{"compound": "La3BiO", "space_group": "R-3m", "system": "W substituting for Bi, 1 in 7", "method": "HSE06 hybrid DFT", "substitution energy [eV]": 3.78}
{"compound": "Mo3S3I", "space_group": "R-3", "system": "I-site Te (TeI), 1 out of 4", "method": "r2SCAN meta-GGA", "substitution energy [eV]": 0.74}
{"compound": "ZnHg3S4", "space_group": "P-43m", "system": "Zn-site Sb (SbZn), 1 out of 4", "method": "r2SCAN meta-GGA", "substitution energy [eV]": 2.97}
{"compound": "SnZnNb14", "space_group": "P4/mmm", "system": "Nb-site W (WNb) (site 1 of 5), 1 out of 28", "method": "HSE06 hybrid DFT", "substitution energy [eV]": -0.21}
{"compound": "Pd3Se8", "space_group": "R-3", "system": "Pd-site Cu (CuPd), 1 out of 9", "method": "vdW-DF2", "remark": "doubtful: it includes the strain energy of another functional's geometry", "substitution energy [eV]": 0.47}
{"compound": "indium antimonide-IV", "space_group": "Cmcm", "system": "In-site W (WIn) (site 1 of 2), 1 out of 12", "method": "HSE06 hybrid DFT", "substitution energy [eV]": 2.66}
{"compound": "Pt3Ti4", "space_group": "R-3", "system": "Ti-site Mo (MoTi) (site 2 of 3), 1 out of 16", "method": "DFT (PBEsol)", "substitution energy [eV]": 0.23}
{"compound": "SnGa4Sb2Se", "space_group": "I-42m", "system": "Sb-site Bi (BiSb), 1 out of 10", "method": "r2SCAN+D3(BJ)+SOC", "remark": "doubtful: it includes the strain energy of another functional's geometry", "substitution energy [eV]": 0.57}
{"compound": "AuRb4ICl2", "space_group": "P2/m", "system": "Cl-site O (OCl) (site 2 of 2), 1 out of 8", "method": "DFT (PBEsol)", "substitution energy [eV]": 3.25}
{"compound": "Ga8P7As", "space_group": "Fmm2", "system": "Si substituting for Ga (site 4 of 4), 1 in 24", "method": "DFT (PBEsol)", "remark": "doubtful", "substitution energy [eV]": 1.31}
{"compound": "CuAg2SbS4", "space_group": "I-42m", "system": "S-site As (AsS), 1 out of 16", "method": "optPBE-vdW", "remark": "doubtful: it includes the strain energy of another functional's geometry", "substitution energy [eV]": 1.08}
{"compound": "SnCu3", "space_group": "P6_3/mmc", "system": "Sn-site Ge (GeSn), 1 out of 6", "method": "r2SCAN meta-GGA", "substitution energy [eV]": 0.12}
{"compound": "InCu2ScO4", "space_group": "C2/m", "system": "Cu-site Cd (CdCu) (site 2 of 3), 1 out of 8", "method": "HSE06 hybrid DFT", "remark": "doubtful: it includes the strain energy of another functional's geometry", "substitution energy [eV]": 1.25}
{"compound": "Al4Pt3Sr2Ge", "space_group": "P-4m2", "system": "Ge-site In (InGe), 1 out of 4", "method": "PET-OMat-S (machine-learned potential)", "substitution energy [eV]": 0.29}
{"compound": "minium (lead(II,IV) oxide)", "system": "Pb-site Ge (GePb) (6-fold site), 1 out of 12", "method": "DFT-LDA", "remark": "doubtful: it includes the strain energy of another functional's geometry", "substitution energy [eV]": -2.29}
{"compound": "Sb3Se4", "space_group": "R-3m", "system": "Se-site Br (BrSe) (3-fold site), 1 out of 16", "method": "rVV10", "substitution energy [eV]": -0.21}